Calculated properties

Sr7Fe2O10 in R-3m / DFT-r2SCAN / formation energy per atom -2.61 eV atom⁻¹